Simulation summary

With r2SCAN, we obtain for an O atom (bonded to 1 In and 2 Ga; 3.72 Å from the defect) at an O vacancy (charge 0; the missing O was bonded to 1 In, 2 Ga and 1 Zn; nearest metals In at 1.6 Å, Zn at 2.0 Å, Ga at 2.3 Å, Ga at 2.5 Å and Ga at 2.8 Å) in InGaZnO₄ in the amorphous phase (remark: such values missed their lab check; a learned potential made the glass) a ¹⁷O QCC (C_Q) of 5.98 MHz and an asymmetry parameter η of the electric field gradient tensor of 0.24.